amorphous Si3N4 with 4.3 NH2 and 4.3 NH per nm², reaction BuCCH → C6H9* + H* (by C-H scission, opening one of the surface's Si-N bonds; BuCCH = 1-hexyne), 1.16 nm² cell / r²SCAN+rVV10 (remark: one patch of a glass that a learned potential made; the slab has a lower form) / d$_{TS}$(H–N) of the bond formed in the reaction: 1.02 Å / d$_{TS}$(C–Si) of the bond formed in the reaction: 2.63 Å / d$_{TS}$(C–H) of the bond cleaved in the reaction: 2.02 Å / d$_{TS}$(N–Si) of the bond cleaved in the reaction: 1.90 Å / lower limit of the transition-state imaginary frequency: 154 cm⁻¹ / ΔZPE‡ relative to the separated reactants: 0.06 eV
surface reaction SiH$_{3}$N(CH$_{3}$)$_{2}$* → SiH$_{2}$N(CH$_{3}$)$_{2}$* + H* on the Si-terminated PtSi(011) surface (axes b < a < c) / rev-vdW-DF2 (remark: not checked against measurements) / reaction energy for separately adsorbed reactants and products: -1.08 eV
single Pt atom on freestanding monolayer h-BN with one B vacancy / RPBE on r²SCAN+rVV10 geometries (remark: not checked against measurements; leaving the opening costs more) / activation energy for penetration of the sheet from the site where it lands: 1.45 eV
initially bare (10$\bar{1}$0) surface of wurtzite ZnO, with 4.5 nm⁻² O each replaced by 2 F, reaction O(surface) + 2 HF(g) → 2 F(surface) + H2O(g), cell area 1.34 nm² / RPBE//r²SCAN+rVV10 (remark: not checked against measurements) / integral reaction energy at this coverage, averaged from zero coverage: -1.22 eV / mean reaction energy between 3.0 nm⁻² and this coverage: -0.92 eV